Computed values

Q: What does HISS give for interstitial hydrogen near the interface between amorphous HfO2 and the underlying amorphous In2O3 (depth of 6.8 Å in amorphous In2O3 from interface 2, 1 O neighbor(s) in charge state +1, 2 In neighbor(s) in charge state -1) (remark: one site in one model; shallow levels aren't counted)?
A: The most stable charge state over the full E_F range of the a-In2O3 bandgap is 1 e.